Computed values

| crystal | case | functional | remark | quadrupole coupling C_Q of ⁶⁷Zn [MHz] | field-gradient asymmetry η |
|---|---|---|---|---|---|
| InGaZnO4 with an amorphous structure | Zn atom (bonded to 4 O; 3.66 Å from the defect) (the lower in coupling of 2 such) at interstitial H (charge -1; as H on metal; nearest metals Ga at 1.6 Å, Ga at 2.1 Å, Zn at 3.3 Å, In at 3.3 Å and Ga at 3.3 Å) | DFT (r2SCAN) | such values missed their lab check; a learned potential made the glass; usually not the lowest form at this charge | -23.4 | 0.61 |